PET-OMAD-S (machine-learned potential) predicts that ordered AlP0.5As0.5 [#31] (under biaxial strain of -0.8% in the (001) plane) has an energy relative to the unstrained cell of 1.462 meV/atom and a mean in-plane stress, positive in tension of -1.373 GPa.
MACE-MPA-0 (machine-learned potential) gives BaTiO3 [Amm2] (+2% biaxial strain in the (001) plane) an energy relative to the unstrained cell of 9.538 meV/atom and a mean in-plane stress, positive in tension of 5.410 GPa.